First-principles data

Mn₂TaTe₆ [#12] by r²SCAN+rVV10 => calculated band gap in the presence of spin-orbit coupling 0.00 eV
iron difluoride [#61] by r²SCAN+U shifted to the HSE06 gap => real part of the refractive index for E ∥ a at 589 nm 1.60, refractive index n along [010] at λ = 589 nm 1.59, refractive index n in the crystallographic c direction at λ = 589 nm 1.60; vs observed: FeF2 (tetragonal, P42/mnm): refractive index = 1.514 (single crystal, at 589 nm, in the basal plane, 298 K), refractive index = 1.524 (single crystal, at 589 nm, along c, 298 K)
KZnSeF [#186] by r²SCAN shifted to the HSE06 gap => ordinary index no at 589 nm (E ⊥ c) 2.15, refractive index n in the crystallographic c direction at λ = 589 nm 1.78
Sc2TiRh3 [P4/mmm] by r²SCAN => density of states at the Fermi level 0.66 per eV per atom
CaLaGa₄ [#71] by r²SCAN => CIELAB lightness L* 73, colour parameter a* 5, colour coordinate b* 0.00, chroma C* 5
Sb₂SeSI₂ [#6] by r²SCAN+rVV10 shifted to the HSE06 gap => long-wavelength refractive index 3.07, clamped-ion dielectric permittivity ε(∞) 9.44, RI at 589 nm 3.75, zero-frequency electronic birefringence Δn(0) 0.687, birefringence value (Δn) at λ = 589 nm 1.214, absorption threshold for vertical transitions at α = 1 μm⁻¹ 2.18 eV
SrPbHgO₂Cl₂ [#8] by r²SCAN => NN Hg–O separation 2.00 Å, NN Pb–O separation 2.32 Å, NN Sr–O separation 2.48 Å, NN Sr–Cl separation 3.06 Å, NN Hg–Cl separation 3.08 Å
La₃FeSn [#221] by r²SCAN => bulk modulus K 56 GPa
MgZrRuRh [P4mm] by r²SCAN => real dielectric function ε1(633 nm) 1.6, ε2 at 633 nm 15
Ni₄PdAu [#216] by r²SCAN => Fermi-level density of states g(EF) in the presence of SOC 0.89 per eV per atom
NaZnO [C2/m] by r²SCAN => volume 17.5 Å3/atom
Bi₂CoPdO₆ [#14] by r²SCAN+U => C44 76.5 GPa, C55 60.1 GPa, C66 45.2 GPa, C15 -25.4 GPa, C25 -7.3 GPa, C35 -8.5 GPa
Rb3Mg2PuCl9 [P-3m1] by r²SCAN+U => avg. Bader vol. (Rb) 30.0 Å³, avg. Bader vol. (Mg) 5.5 Å³, avg. Bader vol. (Pu) 23.0 Å³, avg. Bader vol. (Cl) 33.3 Å³
Cs₄BiH [#15] by r²SCAN+rVV10 => average Bader charge of Cs 0.65 e, average Bader charge of Bi -1.83 e, average Bader charge of H -0.76 e
Sc₆Ir₅Au [#65] by r²SCAN => magnetic moment per atom 0.03 μ_B/atom
scandium monosilicide [#62] by r²SCAN => C44 73.2 GPa, C55 74.6 GPa, C66 108 GPa